Crystal; Symmetry; Method; Result
Ga₃Mg₆Ba₂; P6̄2m; DFT (r2SCAN); "nearest neighbours (Mg–Ga) 2.74 Å; nearest neighbours (Ba–Mg) 3.57 Å"
Zn₆RuNiSr₂; R3̄m; DFT (r2SCAN); "nearest neighbours (Ni–Zn) 2.32 Å; nearest neighbours (Ru–Zn) 2.45 Å; nearest neighbours (Sr–Zn) 3.33 Å"
MnGdRbTe₃; Cmcm; r2SCAN+rVV10; "nearest neighbours (Mn–Te) 2.69 Å; nearest neighbours (Gd–Te) 3.11 Å; nearest neighbours (Rb–Te) 3.65 Å"
CaAg2Au8; C2/m; DFT (r2SCAN); "nearest neighbours (Ag–Au) 2.89 Å; nearest neighbours (Au–Au) 2.89 Å; nearest neighbours (Ca–Au) 2.97 Å"
TaSc₂Mg₃N₆; C2/m; DFT (r2SCAN); "nearest neighbours (Ta–N) 2.10 Å; nearest neighbours (Sc–N) 2.20 Å; nearest neighbours (Mg–N) 2.21 Å"
BaCuCmTe₃; Cmcm; r2SCAN+rVV10; "nearest neighbours (Cu–Te) 2.64 Å; nearest neighbours (Cm–Te) 3.06 Å; nearest neighbours (Ba–Te) 3.46 Å"
In₄MgLaO₈; R3m; DFT (r2SCAN); "nearest neighbours (Mg–O) 2.12 Å; nearest neighbours (In–O) 2.17 Å; nearest neighbours (La–O) 2.27 Å"
PdCd₂Cl₈; C2/m; r2SCAN+rVV10; "nearest neighbours (Pd–Cl) 2.33 Å; nearest neighbours (Cd–Cl) 2.42 Å"
CeKRbBr₆; P3̄1c; r2SCAN+rVV10; "nearest neighbours (Ce–Br) 2.79 Å; nearest neighbours (K–Br) 3.26 Å; nearest neighbours (Rb–Br) 3.38 Å"
Co₂FrF₆; Imma; r2SCAN+U; "nearest neighbours (Co–F) 1.90 Å; nearest neighbours (Fr–F) 3.13 Å"
PaInMg₂O₆; R3; DFT (r2SCAN); "nearest neighbours (Mg–O) 2.04 Å; nearest neighbours (In–O) 2.15 Å; nearest neighbours (Pa–O) 2.16 Å"
C₈H₄Br₃N; P2₁/c; r2SCAN+rVV10; "nearest neighbours (H–N) 1.01 Å; nearest neighbours (C–H) 1.08 Å; nearest neighbours (C–C) 1.37 Å; nearest neighbours (C–N) 1.37 Å; nearest neighbours (C–Br) 1.87 Å"
Sn₂Au₂La₃; C2/m; DFT (r2SCAN); "nearest neighbours (Au–Au) 2.85 Å; nearest neighbours (Au–Sn) 2.87 Å; nearest neighbours (La–Au) 3.11 Å"
ScTl₅S₄; C2/m; r2SCAN+rVV10; "nearest neighbours (Sc–S) 2.62 Å; nearest neighbours (Tl–S) 2.81 Å"
PdRhMnSc; F4̄3m; DFT (r2SCAN); "nearest neighbours (Mn–Rh) 2.74 Å; nearest neighbours (Sc–Pd) 2.74 Å; nearest neighbours (Sc–Rh) 2.74 Å"
In₂MgCa₂; P4/mbm; DFT (r2SCAN); "nearest neighbours (In–In) 2.94 Å; nearest neighbours (Mg–In) 3.02 Å; nearest neighbours (Ca–In) 3.27 Å"
YMg3Co8; R3m; DFT (r2SCAN); "nearest neighbours (Co–Co) 2.41 Å; nearest neighbours (Mg–Co) 2.76 Å; nearest neighbours (Y–Co) 2.88 Å"
CaLaNi6Pd2B2; P6/mmm; DFT (r2SCAN); "nearest neighbours (Ni–B) 2.02 Å; nearest neighbours (Ni–Pd) 2.63 Å; nearest neighbours (La–Ni) 2.91 Å; nearest neighbours (Ca–Pd) 2.96 Å"
In₃IrBa; I4mm; DFT (r2SCAN); "nearest neighbours (Ir–In) 2.62 Å; nearest neighbours (Ba–In) 3.59 Å"
AlTaHfC; P6̄m2; DFT (r2SCAN); "nearest neighbours (Ta–C) 2.20 Å; nearest neighbours (Hf–C) 2.24 Å; nearest neighbours (Ta–Al) 2.86 Å; nearest neighbours (Hf–Al) 2.97 Å"
Mo₃CsSe₃; P6₃/m; r2SCAN+rVV10; "nearest neighbours (Mo–Se) 2.62 Å; nearest neighbours (Cs–Se) 3.64 Å"
NbMnLaCaO₆; Pc; r2SCAN+U; "nearest neighbours (Nb–O) 1.85 Å; nearest neighbours (Mn–O) 2.01 Å; nearest neighbours (Ca–O) 2.35 Å; nearest neighbours (La–O) 2.44 Å"
YBa₂F₈; C2/m; DFT (r2SCAN); "nearest neighbours (Y–F) 2.20 Å; nearest neighbours (F–F) 2.55 Å; nearest neighbours (Ba–F) 2.64 Å"
PbBaF₄; P4/mmm; DFT (r2SCAN); "nearest neighbours (Pb–F) 2.59 Å; nearest neighbours (Ba–F) 2.66 Å"